When the recoil ejection of SiH2 from the surface of clean Si(100)-p(2×2) buckled-dimer surface after addition of 10.2 H atoms per nm² (kick along the outward normal to the group SiH2 as a whole, which has 2 Si-Si bonds to the surface and whose Si lies 1.27 Å below the highest atom, 1.18 nm² cell at 0 K) is calculated with r2SCAN molecular dynamics (remark: this method missed its lab check on differences between elements' cohesive energies; the threshold for a recoil of one of its atoms alone could be quite different), the threshold recoil energy is 6.41 eV and the ratio of the threshold recoil energy to the frozen-atom removal energy is 1.25.

When the recoil ejection of Cl from the surface of chlorinated monoclinic HfO2(-111), with 2.3 terminal Cl and 6.9 bridging Cl per nm² (kick along the outward normal to the Cl atom, which has 1 Cl-Hf bond to the surface and is outermost, 1.31 nm² cell at 0 K) is calculated with r2SCAN molecular dynamics (remark: not checked against measurements; the fragment may still share charge with the slab where its flight was stopped), the threshold recoil energy is 5.18 eV and the ratio of the threshold recoil energy to the frozen-atom removal energy is 0.98.

When the recoil ejection of F from the surface of H/Si0.5Ge0.5(100)-(2×1) (1 H per dimer atom) + HF (0.8 nm⁻²) (kick along the outward normal to the F atom, which has 1 F-Si bond to the surface and lies 0.76 Å below the highest atom, 1.22 nm² cell at 0 K) is calculated with r2SCAN molecular dynamics (remark: not checked against measurements), the threshold recoil energy is 8.11 eV and the ratio of the threshold recoil energy to the frozen-atom removal energy is 1.36.

We ran r2SCAN molecular dynamics on the recoil ejection of O from the surface of F-covered α-cristobalite SiO2(101) (4.9 F atoms/nm²) (kick 25° from the outward normal at a random open azimuth to the O atom, which has 2 O-Si bonds to the surface and lies 1.42 Å below the highest atom, 1.63 nm² cell at 0 K) (remark: not checked against measurements) and found that its threshold recoil energy is 13.5 eV and its ratio of the threshold recoil energy to the frozen-atom removal energy is 1.42.